Calculations on Ta2MoWC2 (space group P3m1) with PBEsol yield a density of states within about 0.2 eV of the Fermi level of 0.371 states/eV per atom, a shear modulus (Hill average) of 163.8 GPa, a Young's modulus (Hill average) of 412.8 GPa, an elastic constant C11 of 527.2 GPa, an elastic constant C12 of 145.4 GPa and an elastic constant C13 of 179.6 GPa.
With HSE06, we obtain for AgInZr2 (space group #47) a lowest optical phonon at the zone centre (negative if imaginary) of 93.81 cm⁻¹.
With r2SCAN, we obtain for NbTe (space group P-6m2) a volume of 21.7 Å³/atom.
Calculations on Ag2GeHgSe4 (space group #121) with r2SCAN yield a formation energy of -0.11 eV/atom.
Calculations on AgBr6Na2Tl (space group #146) with LDA yield a volume of 27.4 Å³/atom.
Calculations on GeLa4PTe2 (space group #10) with r2SCAN yield a formation energy of -1.72 eV/atom.
Calculations on As4CsMg3RbSi (space group #3) with PBEsol yield an electron effective mass of 0.21 m_e.
With PET-OMat-S (machine-learned potential), we obtain for Hf2ZrAu3Ag3Zn3 (space group Imm2) a bulk modulus of 121 GPa.
With GFN1-xTB (tight binding), we obtain for ordered Sn0.5Ge0.5 (space group #53) (+1% axial strain in the [010] direction) (remark: without LO-TO splitting) a highest zone-center phonon of 223 cm-1.
Calculations on CoNiCu2 (space group I-4m2) with PBEsol+DMFT yield a largest lasting moment of a d shell in the paramagnet of 1.465 μB, a largest instantaneous moment of a d shell of 1.776 μB and a mass enhancement of the quasiparticles of 5.758.
With MACE-MPA-0 (machine-learned potential), we obtain for Al3Cu2HfNiTi2 (space group #38) (remark: without LO-TO splitting) a highest zone-center phonon of 346 cm-1.
Calculations on Pb4SnTe5 (space group #166) with GFN1-xTB (tight binding) yield a volume of 29.2 Å³/atom.